First-principles data

ScMg4Se5 (I4/mmm, #139), (100) surface plane, 7.7 Å thick; rev-vdW-DF2; density of states within about 0.2 eV of the Fermi level 0.445 states/eV per atom